Computed values

GaAlB₂N₄ in Pmm2, No. 25; r2SCAN meta-GGA; calculated smallest direct gap 2.885 eV